Computed values

formula & symmetry & theory & G-modulus [GPa] & modulus of elasticity [GPa] \\
\hline
Al7 Cu16 Zr6 & Fm$\bar{3}$m, #225 & r²SCAN & 85 & 213 \\